N on O's site next to interstitial Cu in alpha-quartz SiO2 in P3221 (charge +2, spin 1, about C1 symmetry, nucleus: Cu with 1 N at 1.85 Å and 2 O at 1.91 to 2.21 Å, part of the defect, 1.85 Å from the atom with the most spin) was studied in HSE06 (remark: transition-metal guests' couplings missed their lab check; much of the isotropic part may be the PAW potential's error; the orbital term is left out, and may be large), where its smallest-magnitude principal value of the ⁶³Cu hyperfine tensor equals 31.7 MHz, its principal copper-63 hyperfine component of intermediate magnitude equals 179 MHz, its largest-magnitude principal value of the ⁶³Cu hyperfine tensor equals 525 MHz and its A_iso^core(⁶³Cu) equals -105 MHz.
Within HSE06, the point defect Cu_{Si} in 4H-SiC (4H polytype, charge 0, spin 3/2, on the hexagonal site of Si, about C3v symmetry, nucleus: Cu with 4 C at 2.01 to 2.02 Å, part of the defect and with the most spin) (remark: transition-metal guests' couplings missed their lab check; much of the isotropic part may be the PAW potential's error; the orbital term is left out, and may be large) is found to have a smallest-magnitude principal value of the ⁶³Cu hyperfine tensor of -158 MHz, a principal copper-63 hyperfine component of intermediate magnitude of -159 MHz, a largest-magnitude principal value of the ⁶³Cu hyperfine tensor of -159 MHz and an A_iso^core(⁶³Cu) of -42.2 MHz.
Cu on Hf's site in HfZrO4 in Pc (polar orthorhombic phase, Hf and Zr in alternate (001) planes, charge -2, spin 1/2, about C1 symmetry, nucleus: Cu with 5 O at 1.99 to 2.21 Å, part of the defect and with the most spin) was studied in HSE06 (remark: transition-metal guests' couplings missed their lab check; much of the isotropic part may be the PAW potential's error; the orbital term is left out, and may be large), where its smallest-magnitude principal value of the ⁶³Cu hyperfine tensor equals -3.39 MHz, its principal copper-63 hyperfine component of intermediate magnitude equals 23.9 MHz, its largest-magnitude principal value of the ⁶³Cu hyperfine tensor equals -880 MHz and its A_iso^core(⁶³Cu) equals -245 MHz.